Q: What does r²SCAN give for an In atom (neighbours O at 2.00, 2.04, 2.13 and 2.15 Å; nearest metal Ga at 3.07 Å; 5.13 Å from the defect) at an O vacancy (charge +1; the missing O was bonded to 1 In and 2 Zn; nearest metals Zn at 2.1 Å, Zn at 2.2 Å, In at 2.2 Å, Zn at 3.5 Å and In at 5.0 Å) in low-density amorphous InGaZnO₄ (5.24 g/cm³) (remark: a learned potential made the glass; this form is never the stable one in HSE06)?
A: The net s spin on the atom (in its PAW sphere) is 0.004 electrons, the net p spin on the atom (in its PAW sphere) is 0.000 electrons and the net d spin on the atom (in its PAW sphere) is 0.001 electrons.

Task: estimate the r²SCAN result for a Ga atom (neighbours O at 1.85, 1.86, 1.89 and 2.07 Å; H at 1.84 Å; nearest metal Zn at 2.94 Å; 1.84 Å from the defect) at an O vacancy holding one H (charge 0; as H on metal; the missing O was bonded to 1 In and 2 Ga; nearest metals In at 1.8 Å, Ga at 1.9 Å, Ga at 2.4 Å, Zn at 2.8 Å and In at 3.0 Å) in amorphous In-Ga-Zn oxide (In:Ga:Zn = 2:3:1) (remark: a learned potential made the glass; this form is never the stable one in HSE06).
Answer: net s spin on the atom (in its PAW sphere) 0.010 electrons, net p spin on the atom (in its PAW sphere) 0.017 electrons and net d spin on the atom (in its PAW sphere) 0.014 electrons

Task: estimate the HSE06 on r²SCAN geometries result for an O atom (neighbours Ga at 1.85 Å (which has 4 O), Ga at 2.16 Å (5 O), In at 2.18 Å (4 O), Ga at 2.33 Å (6 O); 2.43 Å from the defect) at an O vacancy holding one H (charge 0; as H on metal; the missing O was bonded to 3 Ga; nearest metals Ga at 1.8 Å, Ga at 2.1 Å, Ga at 2.3 Å, Ga at 3.2 Å and Ga at 3.3 Å) in non-crystalline In-Ga oxide of metal composition In:Ga = 1:5 (remark: a learned potential made the glass; it may ionize in a larger cell; this form is never the stable one in HSE06).
Answer: net s spin on the atom (in its PAW sphere) 0.008 electrons and net p spin on the atom (in its PAW sphere) 0.072 electrons

Q: What does LAK on r²SCAN geometries give for an O atom (neighbours Ga at 1.88 Å (which has 3 O), Ga at 1.88 Å (4 O), Zn at 1.96 Å (4 O); 2.75 Å from the defect) at an O vacancy (charge +1; the missing O was bonded to 3 In and 1 Ga; nearest metals Ga at 1.8 Å, In at 2.4 Å, In at 2.5 Å, In at 2.6 Å and Zn at 3.0 Å) in amorphous In-Ga-Zn oxide (In:Ga:Zn = 1:3:2) (remark: a learned potential made the glass; this form is never the stable one in HSE06)?
A: The net s spin on the atom (in its PAW sphere) is 0.008 electrons and the net p spin on the atom (in its PAW sphere) is 0.050 electrons.

Q: What does r²SCAN give for an In atom (neighbours O at 2.09, 2.10, 2.11, 2.17 and 2.21 Å; nearest metal Zn at 2.93 Å; 4.61 Å from the defect) at interstitial H (charge 0; as H on metal; nearest metals Zn at 1.7 Å, Zn at 1.8 Å, Zn at 2.9 Å, Zn at 3.2 Å and Zn at 3.2 Å) in non-crystalline In-Zn oxide of metal composition In:Zn = 1:5 (remark: a learned potential made the glass; this form is never the stable one in HSE06)?
A: The net s spin on the atom (in its PAW sphere) is -0.002 electrons, the net p spin on the atom (in its PAW sphere) is 0.000 electrons and the net d spin on the atom (in its PAW sphere) is 0.002 electrons.

Q: What does HSE06 on r²SCAN geometries give for an O atom (neighbours Ga at 1.89 Å (which has 5 O), Zn at 2.04 Å (4 O), Ga at 2.08 Å (5 O), In at 2.25 Å (5 O); H at 2.21 Å; 2.21 Å from the defect) at interstitial H (charge 0; as H on metal; nearest metals Zn at 1.8 Å, Zn at 2.1 Å, Ga at 2.4 Å, Zn at 2.4 Å and Zn at 2.9 Å) in amorphous In-Ga-Zn-O (In:Ga:Zn = 1:1:4) (remark: a learned potential made the glass; this form is never the stable one in HSE06)?
A: The net s spin on the atom (in its PAW sphere) is 0.004 electrons and the net p spin on the atom (in its PAW sphere) is 0.094 electrons.

Q: What does HSE06 on r²SCAN geometries give for an O atom (neighbours Zn at 1.97 Å (which has 4 O), Ga at 1.99 Å (3 O), In at 2.11 Å (6 O), In at 2.43 Å (6 O); 3.01 Å from the defect) at an O vacancy (charge +1; the missing O was bonded to 3 Ga; nearest metals Ga at 1.7 Å, Ga at 2.7 Å, Ga at 3.2 Å, Zn at 3.3 Å and Zn at 3.4 Å) in amorphous In-Ga-Zn oxide (In:Ga:Zn = 1:2:1) (remark: a learned potential made the glass; this form is never the stable one in HSE06)?
A: The net s spin on the atom (in its PAW sphere) is 0.010 electrons and the net p spin on the atom (in its PAW sphere) is 0.041 electrons.

Task: estimate the LAK on r²SCAN geometries result for an O atom (neighbours Ga at 1.87 Å (which has 4 O), Zn at 1.98 Å (4 O), Zn at 2.03 Å (4 O), Zn at 2.15 Å (4 O); 2.49 Å from the defect) at interstitial H (charge 0; as H on metal; nearest metals Zn at 1.7 Å, Zn at 1.9 Å, Zn at 2.9 Å, Zn at 3.0 Å and Ga at 3.1 Å) in non-crystalline Ga-Zn oxide of metal composition Ga:Zn = 1:2 (remark: a learned potential made the glass; this form is never the stable one in HSE06).
Answer: net s spin on the atom (in its PAW sphere) 0.005 electrons and net p spin on the atom (in its PAW sphere) 0.095 electrons

Q: What does LAK on r²SCAN geometries give for a Zn atom (neighbours O at 2.03, 2.06, 2.08, 2.14 and 2.48 Å; nearest metal Zn at 2.93 Å; 2.38 Å from the defect) at interstitial H (charge 0; as H on metal; nearest metals Zn at 1.8 Å, Zn at 2.4 Å, Zn at 2.4 Å, Zn at 2.7 Å and Zn at 3.1 Å) in amorphous In-Ga-Zn-O (In:Ga:Zn = 1:1:2) (remark: a learned potential made the glass; this form is never the stable one in HSE06)?
A: The net s spin on the atom (in its PAW sphere) is -0.003 electrons, the net p spin on the atom (in its PAW sphere) is -0.002 electrons and the net d spin on the atom (in its PAW sphere) is 0.005 electrons.

Task: estimate the LAK on r²SCAN geometries result for a Zn atom (neighbours O at 1.87, 1.96, 2.01 and 2.07 Å; nearest metal Ga at 2.76 Å; 3.25 Å from the defect) at interstitial H (charge 0; as H on metal; nearest metals Zn at 1.8 Å, Zn at 1.9 Å, Zn at 3.0 Å, Ga at 3.2 Å and Zn at 3.3 Å) in non-crystalline Ga-Zn oxide of metal composition Ga:Zn = 1:1 (remark: a learned potential made the glass; the structure isn't a minimum in HSE06; this form is never the stable one in HSE06).
Answer: net s spin on the atom (in its PAW sphere) -0.001 electrons, net p spin on the atom (in its PAW sphere) -0.001 electrons and net d spin on the atom (in its PAW sphere) 0.006 electrons

Task: estimate the r²SCAN result for an O atom (neighbours Ga at 1.81 Å (which has 4 O), Ga at 1.85 Å (4 O), Ga at 2.01 Å (4 O); 2.73 Å from the defect) at an O vacancy (charge +1; the missing O was bonded to 3 Ga; nearest metals Ga at 1.7 Å, Ga at 1.9 Å, Ga at 2.5 Å, Ga at 3.0 Å and Ga at 3.5 Å) in non-crystalline Ga₂O₃ (remark: a learned potential made the glass; this form is never the stable one in HSE06).
Answer: net s spin on the atom (in its PAW sphere) 0.004 electrons and net p spin on the atom (in its PAW sphere) 0.054 electrons

Q: What does r²SCAN give for a Ga atom (neighbours O at 1.83, 1.83, 1.85 and 1.91 Å; nearest metal Ga at 2.96 Å; 3.72 Å from the defect) at an O vacancy (charge +1; the missing O was bonded to 2 Ga and 1 Zn; nearest metals Ga at 1.6 Å, Ga at 1.7 Å, Zn at 2.2 Å, Ga at 2.9 Å and Ga at 3.2 Å) in non-crystalline Ga-Zn oxide of metal composition Ga:Zn = 5:1 (remark: a learned potential made the glass; this form is never the stable one in HSE06)?
A: The net s spin on the atom (in its PAW sphere) is 0.007 electrons, the net p spin on the atom (in its PAW sphere) is 0.004 electrons and the net d spin on the atom (in its PAW sphere) is 0.001 electrons.